WMoSi4 (C2/m, #12) by PBE → DOS within ~0.4 eV of EF 0.131 states/eV per atom
MgCePd (P-62m, #189), indium on the palladium site (In_Pd) (9-fold site), 1 out of 9 by PBEsol → DOS within ~0.4 eV of EF 3.188 states/eV per atom, spin polarization ratio near the Fermi energy 48.36 %, total spin magnetic moment of the cell 6.996 μB, largest single-site spin moment (m_max) 0.681 μB
PdNiSi2 (P2_1/m, #11), gold on the palladium site (Au_Pd), 1 out of 8 by PBE → DOS within ~0.4 eV of EF 0.337 states/eV per atom
Sn3Si5 (R3, #146) by PBE → DOS within ~0.4 eV of EF 0.286 states/eV per atom
CaNi4PbSi2 (P-6m2, #187), neutral vacancy on the lead sublattice (V_Pb), 32 atoms per supercell by PBEsol → DOS within ~0.4 eV of EF 0.604 states/eV per atom
HfNbS4 (P-3m1, #164), bismuth on the sulfur site (Bi_S) (next to 3 Nb), 6.25% Bi doping by PBE+D3(BJ) → DOS within ~0.4 eV of EF 0.353 states/eV per atom
PbGe (F-43m, #216) by optB88-vdW → DOS within ~0.4 eV of EF 0.183 states/eV per atom
NbW (Pm-3m, #221) by PW91 → DOS within ~0.4 eV of EF 0.684 states/eV per atom, ΔH_mix from the Im-3m end members Nb and W -47.56 meV per atom
TaMoSe4 (P-6m2, #187), neutral vacancy on the molybdenum sublattice (V_Mo), 24-atom simulation cell, -0.75% equibiaxial strain parallel to (0001) by optB88-vdW → DOS within ~0.4 eV of EF 0.703 states/eV per atom
CoNiSi4 (P4/mmm), As substituting for Si, under -1% of biaxial strain in the (001) plane, 12.5% As by PBEsol → DOS within ~0.4 eV of EF 0.205 states/eV per atom
Cd6SnSb (P4/mmm, #123) by PBEsol (remark: doubtful) → DOS within ~0.4 eV of EF 0.314 states/eV per atom
La2Ni2In (P4/mbm, #127), neutral nickel-on-indium antisite defect (Ni_In), 30 atoms per supercell by r²SCAN → DOS within ~0.4 eV of EF 0.700 states/eV per atom
TaNbC2 (P-6m2, #187) by PBEsol → DOS within ~0.4 eV of EF 0.423 states/eV per atom
Cd2NF (R-3m, #166), neutral vacancy on the fluorine sublattice (V_F), 28 atoms per supercell by PBEsol (remark: doubtful) → DOS within ~0.4 eV of EF 0.139 states/eV per atom
Ru2Pt (R32, #155), palladium on the ruthenium site (Pd_Ru) (next to 6 Pt and 6 Ru), 1 out of 16 by LDA → DOS within ~0.4 eV of EF 1.209 states/eV per atom
MoCrAl (I4mm, #107), neutral interstitial carbon (C_i), 27 atoms per supercell by PBE (remark: doubtful) → DOS within ~0.4 eV of EF 0.688 states/eV per atom
Al by r²SCAN (remark: doubtful) → DOS within ~0.4 eV of EF 0.401 states/eV per atom
W6MoN7 (P-6m2, #187), chlorine on the nitrogen site (Cl_N) (site 2 of 4), 14.3% Cl doping by r2SCAN+D3(BJ)-ATM → DOS within ~0.4 eV of EF 0.466 states/eV per atom
NbW3S8 (Pmm2, #25), neutral vacancy on the sulfur sublattice (V_S) (site 1 of 4), 24 atoms per supercell by PBE+D3(BJ) (remark: doubtful) → DOS within ~0.4 eV of EF 0.271 states/eV per atom
TaNbRu6 (P4/mmm) by r2SCAN+rVV10 → DOS within ~0.4 eV of EF 1.077 states/eV per atom
InTe (Fm-3m, #225), neutral vacancy on the tellurium sublattice (V_Te), 32 atoms per supercell by PBEsol → DOS within ~0.4 eV of EF 0.390 states/eV per atom
Co6PdPtSi8 (R3, #146) by PBE → DOS within ~0.4 eV of EF 0.367 states/eV per atom, mixing enthalpy with respect to R3 Co3PdSi4 and R3 Co3PtSi4 -0.409 meV per atom
Hf3Zr3C4N2 (P321, #150) by PBEsol → DOS within ~0.4 eV of EF 0.302 states/eV per atom, mixing enthalpy with respect to P-6m2 HfZrN2 and P-6m2 HfZrC2 20.26 meV per atom
WTiSiGe (Pmm2, #25), neutral germanium-on-tungsten antisite defect (Ge_W), 32 atoms per supercell by r2SCAN+rVV10 → DOS within ~0.4 eV of EF 0.430 states/eV per atom